Crystal  Space group  Method  Result  measured
ScCuSn intermetallic  P63mc, no. 186  r²SCAN+rVV10  density 6.67 g/cm³; energy above competing phases 12 meV/atom; cohesive energy 4.55 eV/atom; states at Fermi level 0.15 per eV per atom  -
In2Te2S  R3m  r²SCAN+rVV10  density 5.52 g/cm³; energy above competing phases 47 meV/atom; cohesive energy 3.17 eV/atom  -
CaGe3Se4  Pm  r²SCAN+rVV10  density 4.94 g/cm³; energy above competing phases 65 meV/atom; cohesive energy 3.85 eV/atom  -
HoRh2Sn  I4/mmm  DFT-r2SCAN  density 11.46 g/cm³; energy above competing phases -33 meV/atom; states at Fermi level 0.33 per eV per atom  -
yttrium ruthenium silicide Y2Ru2Si  C2/c, no. 15  DFT-r2SCAN  density 6.91 g/cm³; energy above competing phases 43 meV/atom; cohesive energy 5.72 eV/atom; states at Fermi level 0.43 per eV per atom  -
BaMgPb intermetallic  P4/nmm, no. 129  r²SCAN+rVV10  density 6.09 g/cm³; cohesive energy 3.02 eV/atom; states at Fermi level 0.081 per eV per atom  -
polar orthorhombic zirconia  -  r²SCAN+rVV10  density 6.03 g/cm³; energy above competing phases 11 meV/atom; cohesive energy 7.68 eV/atom  ZrO2 (phase not stated): density 5.7 g/cm³ (298 K), cohesive energy 7.6 eV per atom
hafnium nickel silicide Hf4NiSi  P4/mcc, no. 124  DFT-r2SCAN  density 12.16 g/cm³; energy above competing phases 40 meV/atom; cohesive energy 6.32 eV/atom; states at Fermi level 0.73 per eV per atom  -